First-principles data

formula, space group, theory, mean distance from the Ti site to its 10 nearest neighbours [Å]
TiMnAu4, C2/m, r²SCAN, 2.808
WTiSiGe3, Cm, r²SCAN, 2.715